DFT results

PbHgTe2 (R-3m, no. 166)
functional: rSCAN
density of states within about 0.2 eV of the Fermi level: 0.308 states/eV per atom
mean Fermi velocity: 6.080 10⁵ m/s